{"compound": "UPd2Ge2", "space_group": "I4/mmm", "method": "HSE06 hybrid DFT", "remark": "not the ground state", "calculated band gap E_g [eV]": 0.00}
{"compound": "CoIrPd6Zn8", "space_group": "I4/mmm", "method": "SCAN", "calculated band gap E_g [eV]": 0.00}
{"compound": "Hf2ZrSiC4", "space_group": "P3m1", "system": "(11-20) surface, 3.5 Å film", "method": "HSE06 hybrid DFT", "calculated band gap E_g [eV]": 1.56}
{"compound": "FeSb2O6", "system": "(100) film, about 9 Å thick, with Se for the outermost O", "method": "HISS", "remark": "doubtful: the run may have ended in a false, metastable or unconverged electronic or spin state", "calculated band gap E_g [eV]": 0.00}
{"compound": "SrMgAg5", "space_group": "I-4m2", "system": "(100) surface, 3.6 Å film", "method": "r2SCAN+SOC", "calculated band gap E_g [eV]": 0.00}
{"compound": "Rh2CuAl8", "space_group": "C2/m", "system": "(010) surface, 13.6 Å film", "method": "OFR2", "calculated band gap E_g [eV]": 0.00}
{"compound": "Si8C2Sn5Ge", "space_group": "Amm2", "method": "HSE06 hybrid DFT", "calculated band gap E_g [eV]": 0.00}
{"compound": "Sc2In3N5", "space_group": "R3m", "system": "(11-20) surface, 5.2 Å film", "method": "HISS", "calculated band gap E_g [eV]": 2.06}
{"compound": "Cu5Al2Si", "space_group": "I4/mmm", "method": "r2SCAN+D4", "calculated band gap E_g [eV]": 0.00}
{"compound": "half-Heusler ZrIrAs", "space_group": "F-43m", "method": "HSE12s", "calculated band gap E_g [eV]": 1.03}
{"compound": "AsTe2", "space_group": "C2/m", "method": "r2SCAN+D3(BJ)", "calculated band gap E_g [eV]": 0.42}
{"compound": "RbLiH2Br2Cl2", "space_group": "C2", "method": "revM06", "calculated band gap E_g [eV]": 6.75}
{"compound": "Ti2Nb2CN3", "space_group": "P4/mmm", "system": "(110) surface, 6.5 Å film", "method": "r2SCAN meta-GGA", "calculated band gap E_g [eV]": 0.00}
{"compound": "NiTa2S6", "space_group": "C2/m", "system": "sheet, 2 layers", "method": "HSE12s", "remark": "doubtful", "calculated band gap E_g [eV]": 0.39}
{"compound": "Nb4Cu8AlGa3", "space_group": "I4/mmm", "method": "r2SCAN meta-GGA", "calculated band gap E_g [eV]": 0.00}
{"compound": "NaAuSe2", "space_group": "P2_1/c", "system": "(010) surface, 8.4 Å film", "method": "HISS", "calculated band gap E_g [eV]": 0.88}
{"compound": "Sc3Pd2", "space_group": "P4/mbm", "method": "DFT (PBEsol)", "calculated band gap E_g [eV]": 0.00}
{"compound": "BaMgGe", "space_group": "P213", "system": "(110) surface, 15.3 Å film", "method": "r2SCAN+D3(BJ)-ATM", "calculated band gap E_g [eV]": 0.38}
{"compound": "Ge2HfTiO6", "space_group": "R3m", "system": "(11-20) surface, 11.2 Å film", "method": "HSE06 hybrid DFT", "calculated band gap E_g [eV]": 2.36}
{"compound": "FeCoAu4", "space_group": "Pm", "method": "PBEsol+DMFT", "calculated band gap E_g [eV]": 0.00}
{"compound": "TaCu2Zn3", "space_group": "P4/mmm", "system": "(110) surface, 6.0 Å film", "method": "DFT (PBEsol)", "calculated band gap E_g [eV]": 0.00}
{"compound": "alpha-PbCl2-type MnF2", "system": "(001) surface, 3.4 Å film", "method": "HSE06 hybrid DFT", "remark": "not the ground state", "calculated band gap E_g [eV]": 4.76, "observed": "bulk MnF2 (rutile, P42/mnm): band gap = 9.0 eV"}
{"compound": "Hf3SSe2Te3", "space_group": "R3", "system": "sheet, 1 layer", "method": "BEEF-vdW", "remark": "doubtful: the gap is so narrow that the bands may be crossed or inverted", "calculated band gap E_g [eV]": 0.05}
{"compound": "TiTaZnC", "system": "(11-20) film, about 9 Å thick (on the ordered crystal's own axes), with Zr for the outermost Ti", "method": "HSE12s+SOC", "calculated band gap E_g [eV]": 0.00}
{"compound": "Hf6PdGa2", "space_group": "P-62m", "method": "HSE06 hybrid DFT", "calculated band gap E_g [eV]": 0.00}
{"compound": "CdZn2STe2", "space_group": "I-4m2", "system": "(100) surface, 4.2 Å film", "method": "HISS", "calculated band gap E_g [eV]": 2.78}
{"compound": "Bi2O2ClBr", "space_group": "P4mm", "system": "sheet, 1 layer", "method": "vdW-DF-cx", "calculated band gap E_g [eV]": 2.54}
{"compound": "WMo2S6", "space_group": "Cm", "system": "sheet, 1 layer", "method": "HSE06+D3(BJ)", "calculated band gap E_g [eV]": 2.11}
{"compound": "Mn3Fe4", "space_group": "I4mm", "system": "(100) surface, 3.7 Å film", "method": "DFT (PBEsol)", "remark": "doubtful", "calculated band gap E_g [eV]": 0.00}
{"compound": "CoGe2", "system": "(100) film, about 7 Å thick, with Ni for the outermost Co", "method": "DFT (PBEsol)", "calculated band gap E_g [eV]": 0.00}
{"compound": "BaMgH4", "space_group": "Cmcm", "system": "(110) surface, 7.9 Å film", "method": "DFT (PBEsol)", "calculated band gap E_g [eV]": 2.11}
{"compound": "CaTiF6", "space_group": "Fm-3m", "system": "(001) surface, 8.2 Å film", "method": "GW (G0W0@PBEsol)", "calculated band gap E_g [eV]": 10.37}